DFT results

| Compound | Symmetry | System | Method | Remark | Result |
|---|---|---|---|---|---|
| zinc-blende boron nitride | - | Si$_\text{B}$-V$_\text{B}$ pair, charge +1, Cs symmetry, atom: the defect's Si, with 4 N as neighbours | r²SCAN | the ground state's spin is unsure | on-site force constant along the stiffest axis (all other atoms fixed) 51.9 eV/Å²; on-site force constant along the intermediate principal axis (all other atoms fixed) 48.2 eV/Å²; smallest eigenvalue of the on-site force-constant matrix with all other atoms held fixed 40.6 eV/Å² |
| beta-gallia | - | Zr$_\text{Ga}$-H$_\text{i}$ pair, charge 0, at a 6-fold site of Ga, Cs symmetry, atom: the defect's H, with 2 Ga, 1 Zr and 4 O as neighbours | r²SCAN | - | on-site force constant along the stiffest axis (all other atoms fixed) 8.17 eV/Å²; on-site force constant along the intermediate principal axis (all other atoms fixed) 5.96 eV/Å²; smallest eigenvalue of the on-site force-constant matrix with all other atoms held fixed 4.79 eV/Å²; harmonic zero-point energy difference (H minus D) 70 meV |
| zinc-blende gallium(III) arsenide | F$\bar{4}$3m, no. 216 | N$_\text{As}$-S$_\text{As}$ pair, charge +1, Cs symmetry, atom: the defect's N, with 4 Ga as neighbours | r²SCAN | the cell may be too small | on-site force constant along the stiffest axis (all other atoms fixed) 10.9 eV/Å²; on-site force constant along the intermediate principal axis (all other atoms fixed) 9.82 eV/Å²; smallest eigenvalue of the on-site force-constant matrix with all other atoms held fixed 8.91 eV/Å² |
| 4H-carborundum | - | Be$_\text{Si}$-F$_\text{i}$ pair, 4H polytype, charge -1, C1 symmetry, atom: the defect's Be, with 1 F and 3 C as neighbours | r²SCAN | - | on-site force constant along the stiffest axis (all other atoms fixed) 19.1 eV/Å²; on-site force constant along the intermediate principal axis (all other atoms fixed) 12.0 eV/Å²; smallest eigenvalue of the on-site force-constant matrix with all other atoms held fixed 9.70 eV/Å² |
| wurtzite gallium(III) nitride | P6$_3$mc, no. 186 | B$_\text{Ga}$-O$_\text{N}$ pair, charge +1, Cs symmetry, atom: the defect's B, with 3 N as neighbours | r²SCAN | - | on-site force constant along the stiffest axis (all other atoms fixed) 26.5 eV/Å²; on-site force constant along the intermediate principal axis (all other atoms fixed) 25.4 eV/Å²; smallest eigenvalue of the on-site force-constant matrix with all other atoms held fixed 15.7 eV/Å² |
| bixbyite indium sesquioxide | - | N$_\text{O}$-Ti$_\text{In}$ pair, charge +3, C1 symmetry, atom: the defect's N, with 1 O, 1 Ti and 1 In as neighbours | r²SCAN | - | on-site force constant along the stiffest axis (all other atoms fixed) 32.6 eV/Å²; on-site force constant along the intermediate principal axis (all other atoms fixed) 14.8 eV/Å²; smallest eigenvalue of the on-site force-constant matrix with all other atoms held fixed 2.29 eV/Å² |
| alpha-stannous oxide | P4/nmm, no. 129 | H$_\text{i}$-H$_\text{i}$ pair, charge 0, C4v symmetry, atom: the other of the defect's two H, with 1 H as neighbours | r²SCAN | - | on-site force constant along the stiffest axis (all other atoms fixed) 33.6 eV/Å²; on-site force constant along the intermediate principal axis (all other atoms fixed) 0.78 eV/Å²; smallest eigenvalue of the on-site force-constant matrix with all other atoms held fixed 0.70 eV/Å²; harmonic zero-point energy difference (H minus D) 60 meV |
| rutile stannic oxide | P4$_2$/mnm, no. 136 | In$_\text{Sn}$-N$_\text{O}$ pair, charge +4, C1 symmetry, atom: the defect's N, with 2 O as neighbours | r²SCAN | - | on-site force constant along the stiffest axis (all other atoms fixed) 50.2 eV/Å²; on-site force constant along the intermediate principal axis (all other atoms fixed) 45.4 eV/Å²; smallest eigenvalue of the on-site force-constant matrix with all other atoms held fixed 5.81 eV/Å² |
| wurtzite aluminium nitride | - | B$_\text{Al}$-Si$_\text{Al}$ pair, charge 0, C1 symmetry, atom: the defect's B, with 3 N as neighbours | r²SCAN | - | on-site force constant along the stiffest axis (all other atoms fixed) 20.4 eV/Å²; on-site force constant along the intermediate principal axis (all other atoms fixed) 20.2 eV/Å²; smallest eigenvalue of the on-site force-constant matrix with all other atoms held fixed 13.0 eV/Å² |
| A-type lanthanum(III) oxide | - | H$_\text{i}$-O$_\text{i}$ pair, charge -1, at a 6-fold site of O, C2h symmetry, atom: the defect's O, with 1 H, 3 La and 2 O as neighbours | r²SCAN | the structure may be metastable in r2SCAN | on-site force constant along the stiffest axis (all other atoms fixed) 19.8 eV/Å²; on-site force constant along the intermediate principal axis (all other atoms fixed) 12.3 eV/Å²; smallest eigenvalue of the on-site force-constant matrix with all other atoms held fixed 8.13 eV/Å² |
| sapphire (aluminium oxide) | - | C$_\text{O}$-Si$_\text{Al}$ pair, charge 0, C1 symmetry, atom: the defect's Si, with 1 C and 5 O as neighbours | r²SCAN | - | on-site force constant along the stiffest axis (all other atoms fixed) 37.3 eV/Å²; on-site force constant along the intermediate principal axis (all other atoms fixed) 22.1 eV/Å²; smallest eigenvalue of the on-site force-constant matrix with all other atoms held fixed 18.6 eV/Å² |
| rhombohedral lanthanum aluminum oxide | - | Si$_\text{Al}$-V$_\text{Al}$ pair, charge -2, C1 symmetry, atom: the defect's Si, with 6 O as neighbours | r²SCAN | - | on-site force constant along the stiffest axis (all other atoms fixed) 35.6 eV/Å²; on-site force constant along the intermediate principal axis (all other atoms fixed) 21.6 eV/Å²; smallest eigenvalue of the on-site force-constant matrix with all other atoms held fixed 21.4 eV/Å² |